| crystal | space group | theory | bulk modulus B0 [GPa] |
|---|---|---|---|
| NbMoSSe₃ | P3m1, no. 156 | rVV10 | 50 |
| Nb₂RuNi | P4/mmm, no. 123 | HSE | 230 |
| Ti₂VMoN₂ | Imm2, no. 44 | GGA-PBEsol | 213 |
| TaV2W3 | Amm2 | GGA-PBEsol | 256 |